Computed values

| compound | case | theory | remark | result |
|---|---|---|---|---|
| a-SiCN:H with 21 at.% H (modeled as Si46N32C26H28) | reaction Si-H + HBr → Si-Br + H2 of one molecule with one Si-H bond, single 1.5 Å bond chosen as typical, d(Si–H) = 1.50 Å and d(Si–C) = 1.82, 1.84, 1.88 Å at the attacked Si, leaving H coordinated to 1 Si | r²SCAN+rVV10 | not checked against measurements; the glass is a bond-switching model; other bonds change too; this glass's gap and easiest reactions may be those of defects | energy of the molecular precursor state relative to the gas-phase molecule plus the empty glass 1.02 eV |
| H/Rh(100) adlayer | 10.4 H/nm² | rev-vdW-DF2 | this method missed its lab check on pure metals | mean adsorption energy per H atom relative to gaseous ½ H2, negative if exothermic -0.51 eV |